[r2SCAN meta-GGA] orthorhombic Na3PtAg2Sn3 (Cmc2_1), (100) facet: work function = 3.83 eV